Simulation summary

Crystal, Space group, Functional, Result
LaLuTaNbO8, P2, DFT (r2SCAN), formation enthalpy -3.5 eV atom⁻¹
MgLiP, Pnma, DFT (PBEsol), harmonic average of the effective mass of holes over crystal directions 0.405 m_e; polycrystalline shear modulus in the Voigt-Reuss-Hill approximation 41.58 GPa; E_Hill 99.26 GPa